{"compound": "rhombohedral CO14", "space_group": "R-3m, #166", "method": "r²SCAN-L", "remark": "doubtful", "orientationally averaged effective hole mass (harmonic average) [m0]": 8.601}